According to DFT (r2SCAN), Ba3Ni7B2 (R-3m) has a magnetization M of 0.0 Bohr magnetons per atom. According to DFT (r2SCAN), the Ga₃Co (101) surface (#136) (NSP calculation) has a surface energy γ of 1.2 J m⁻².